Simulation summary

Within r²SCAN, Y13Co4Ni2 (Immm) is found to have an average volume per atom of 25 Å^3/atom.

Within r2SCAN+rVV10, CsInI3 (Pm-3m) is found to have an average volume per atom of 44 Å^3/atom.

Within r²SCAN, Nb$_9$B$_2$C$_7$ (Cmmm, orthorhombic) is found to have a crystallographic density D$_x$ of 7.65 g/cm3, an energy above the convex hull of competing phases of 15 meV/atom, a cohesive energy (E$_{coh}$) of 7.56 eV/atom and a N(E$_F$) of 0.27 per eV per atom.

BaTiSi3O9 (P-6c2) was studied in r²SCAN, where its crystallographic density D$_x$ equals 3.66 g/cm3, its energy above the convex hull of competing phases equals -21 meV/atom and its cohesive energy (E$_{coh}$) equals 6.51 eV/atom. As measured, BaTiSi3O9 (P-6c2) has a density of 3.7 g/cm³ (benitoite, specific gravity of natural mineral).